DFT results

Ni2GeSi in Pmm2, +0.8% uniaxial strain along [001] by PBEsol => lattice parameter a 3.179 Å, cell parameter along the b axis 3.179 Å, c lattice constant 4.792 Å, calculated density 7.479 g/cm³, mean NN distance 2.360 Å, shortest Ni nearest-neighbour distance 2.327 Å